Simulation summary

ZnNi4O5 (space group C2/m, #12), (31-2) surface plane by r2SCAN meta-GGA => r2SCAN molecular adsorption energy of NH3 -0.88 eV